pristine Al(111) after an uptake of 21.8 O atoms nm⁻², recoil ejection of AlO from the surface, AlO with its shared ligands kicked outward normal to the surface, its Al bonded to 4 surface Al and 3 surface O atoms, its O atoms making 2 bonds to surface Al, Al 0.66 Å under the uppermost atom, 0.83 nm², 0 K, one run at 15.28 eV recoil by r²SCAN molecular dynamics -> rise in potential energy 66.61 fs into the simulation 11.12 eV, rise in potential energy 83.74 fs into the simulation 11.03 eV, rise in potential energy 102.73 fs into the simulation 11.59 eV
TiN(100) with each replaced N exchanged for 3 F, 2.8 per nm², starting from the bare surface, recoil ejection of F from the surface, outward normal impulse on the fluorine atom, bound to the surface via 4 titanium neighbors and recessed 2.13 Å from the highest atom, recoil energy 7.93 eV, one trajectory in a 0.71 nm² cell at 0 K by r²SCAN molecular dynamics (remark: the fragment may still share charge with the slab where its flight was stopped) -> rise in potential energy 6.05 fs into the simulation 0.33 eV, rise in potential energy 12.34 fs into the simulation 1.18 eV, rise in potential energy 17.98 fs into the simulation 2.11 eV, rise in potential energy 25.53 fs into the simulation 3.15 eV, rise in potential energy 34.14 fs into the simulation 4.08 eV, rise in potential energy 43.79 fs into the simulation 4.80 eV